First-principles data

| Crystal | Space group | System | Functional | Remark | Substitution energy [eV] |
|---|---|---|---|---|---|
| cadmium germanium phosphide chalcopyrite | - | vanadium substituting for Ge, 1 out of 8 | r2SCAN | - | -0.1 |
| Mn2CoAl | F-43m | Ru substituting for Co, 1 in 8 | MACE-MPA-0 (machine-learned potential) | - | 0.2 |
| Al2Mo3NbC2 | P3m1 | Ge substituting for Al (GeAl) (next to 6 Al, 3 Mo and 3 Nb), 1 out of 8 | r²SCAN-L | doubtful: it includes the strain energy of another functional's geometry | 0.6 |
| lithium platinate | C2/m | Mg substituting for Li (MgLi) (site 1 of 3), 1 out of 12 | r²SCAN+SOC | doubtful: it includes the strain energy of another functional's geometry | 0.0 |
| InHg2CuS4 | Pmn21 | Ge substituting for In (GeIn), 1 out of 4 | MACE-MPA-0+D3(BJ) (machine-learned potential) | - | 1.1 |
| lithium aluminum telluride | I-42d | Ga substituting for Al (GaAl), 1 out of 16 | PBEsol | - | 0.4 |
| ZrSc2YSb2 | I4mm | W substituting for Zr (WZr), 1 out of 5 | MACE-MPA-0 (machine-learned potential) | - | 3.1 |
| HgCd3S2Se2 | R3m | In substituting for Hg (InHg), 1 out of 4 | PBEsol | doubtful | -0.4 |
| Sn2InAg5Au4 | P3m1 | Zn substituting for Sn (ZnSn) (site 1 of 2), 1 out of 8 | r2SCAN | - | -0.7 |
| trivanadium tetrasulfide | P63/m | Te substituting for S (Te_S) (4-fold site), 1 out of 16 | PBEsol | - | 1.4 |
| Ca6SeTe5 | C2/m | I substituting for Te (ITe) (site 1 of 3), 1 out of 20 | HSE06 | doubtful | 1.1 |
| Sn2Ca6NF | I4/mmm | Ge substituting for Sn (GeSn), 1 out of 6 | HSE06 | - | 0.5 |
| L12 FeNi3 | Pm-3m | Ta substituting for Ni (TaNi), 1 out of 24 | PBEsol | - | 0.1 |
| cubic zirconium vanadate | Pa-3 | Y substituting for Zr (Y_Zr), 1 out of 4 | r2SCAN | - | 2.6 |
| Sc4Mg5Ca | P4/mmm | La substituting for Sc (LaSc) (next to 8 Mg and 6 Sc), 1 out of 16 | r²SCAN+SOC | - | 0.2 |
| In3Sc2YTe6 | C2/m | Sb substituting for Te (SbTe) (site 1 of 2), 1 out of 18 | r²SCAN+rVV10+SOC | doubtful: it includes the strain energy of another functional's geometry | 0.9 |
| Zn3Cd2Mg3O8 | Cm | S substituting for O (SO) (site 4 of 8), 1 out of 16 | HSE06 | doubtful: it includes the strain energy of another functional's geometry | 3.1 |
| B2 RuV | - | Sc substituting for vanadium (Sc_V), 1 out of 16 | optB88-vdW | doubtful: it includes the strain energy of another functional's geometry | -1.0 |
| ZnMg2O3 | P-3m1 | Ag substituting for Zn (AgZn), 1 out of 4 | PET-OMat-S (machine-learned potential) | - | 3.5 |
| CoIrSrSi2 | I-4m2 | Rh substituting for Co (RhCo), 1 out of 5 | MS1 | doubtful: it includes the strain energy of another functional's geometry | -1.2 |
| FeCoAl2 | Pmma | Ge substituting for Al (next to 2 Co and 6 Fe), 1 in 16 | SevenNet-0 (machine-learned potential) | - | 0.3 |
| InSrB2O6 | R-3 | Sn substituting for In (SnIn), 1 out of 4 | PET-OMat-S (machine-learned potential) | - | -1.8 |
| Li2B2S5 | Cmcm | C substituting for B (CB), 1 out of 8 | PBEsol | - | 3.1 |
| Sr2Zn2GeSn | P-6m2 | Si substituting for Ge, 1 in 4 | PBEsol | - | 0.3 |
| CuAg | P4mm | Li substituting for Ag (LiAg) (site 2 of 5), 1 out of 20 | PBEsol | - | -0.4 |
| Al4AgPt3Sr2 | P-4m2 | Ca substituting for Sr (CaSr), 1 out of 8 | PBEsol | - | -0.1 |
| L12 Ni3Pt | Pm-3m | Au substituting for Pt (AuPt), 1 out of 8 | PBEsol | - | 0.6 |
| Ir2CaBaN2 | P-4m2 | Sr substituting for Ca (SrCa), 1 out of 4 | SCAN+rVV10 | doubtful: it includes the strain energy of another functional's geometry | 0.3 |
| Sn3Pd3Mg2 | P63/mcm | Pb substituting for Mg (PbMg), 1 out of 8 | r2SCAN | - | 1.5 |
| IrSr4O6 | R-3c | Se substituting for O (SeO), 1 out of 24 | r2SCAN | - | 3.1 |
| AlGa2InP4 | Pm | Zn substituting for In (ZnIn), 1 out of 4 | r2SCAN | - | 0.6 |
| VCuK2S4 | Fddd | P substituting for S (P_S), 1 out of 16 | r²SCAN+rVV10 | - | 2.4 |